First-principles data

HSE06 on r2SCAN geometries run on GaN (P63mc) at a doping level of 1.2×10²¹ cm⁻³ (2.78% substitution of Ga by Ti), periodic array of neutral dopants, at the undoped r2SCAN lattice, site symmetry m, no spin-orbit coupling (remark: not checked against measurements; another form is close in energy, and other methods may prefer it) finished: average energy of the spin-majority Ti d-derived level within the conduction band, referenced to the valence-band maximum = 5.36 eV, lower edge of the majority-spin Ti d band in the conduction band relative to the VBM = 4.86 eV, top of the majority-spin Ti d level in the conduction band above the valence band edge = 5.87 eV, occupancy of the majority-spin Ti d-like state in the CB = 0.0 %, fraction on Ti of the Ti d level in the majority-spin conduction band = 47 %